First-principles data

Calculations on the (102) surface of Mn3Fe (Pmmm) with r2SCAN+rVV10 yield a work function of 4.41 eV. Calculations on Y3HfN4 (Cmmm, No. 65) with Eliashberg theory (on r2SCAN's linear response, with PBEsol's spin-orbit correction) yield a Sommerfeld coefficient γ in r2SCAN, with any correction for spin-orbit coupling of 3.66 mJ/(mol K²), a superconducting temperature by anisotropic Eliashberg theory in r2SCAN, with any correction for spin-orbit coupling of 0.4 K, an electron-phonon coupling λ of 0.33, a superconducting temperature by isotropic Eliashberg theory in r2SCAN, with any correction for spin-orbit coupling of 0.1 K, a London penetration depth without defects in r2SCAN, with any correction for spin-orbit coupling of 46 nm and a coherence length without defects in r2SCAN, with any correction for spin-orbit coupling of 8775 nm. Calculations on HfNbSn (I4/mmm, No. 139) with r2SCAN yield a volume of 20.8 Å³/atom. With r2SCAN, we obtain for Ca5Al (Pnma) a density of 1.64 g/cm³, an energy above competing phases of 39 meV/atom, a cohesive energy of 2.41 eV/atom and a states at Fermi level of 0.66 per eV per atom. With r2SCAN, we obtain for ScCr(BO3)2 (R-3) a bulk modulus of 194 GPa. Calculations on Sc5GaS4 (I4/m, No. 87) with r2SCAN yield a shear modulus of 64 GPa and a Young's modulus of 156 GPa. Experiment gives HfN (Fm-3m) a density of 13.9 g/cm³ (cubic) and a cohesive energy of 7.99 eV per atom (NaCl type). Calculations on rock-salt hafnium nitride with r2SCAN yield a density of 13.80 g/cm³, an energy above competing phases of 39 meV/atom, a cohesive energy of 7.45 eV/atom and a states at Fermi level of 0.30 per eV per atom. With r2SCANh, of the electrons alone, at long wavelengths, we obtain for BaPb(BO3)2 (R-3, No. 148) a birefringence of 0.163 and a refractive index of 1.826.